Simulation summary

## amorphous InGaO_x (In/Ga = 1/2), Ga atom (bonded to 4 O at 1.82 to 1.92 Å) (the higher in coupling of 2 such), pristine structure from quench run 2
HSE06 on r2SCAN geometries results
remark: such values missed their lab check; a learned potential made the glass
⁷¹Ga NMR quadrupolar coupling parameter C_Q: 21.2 MHz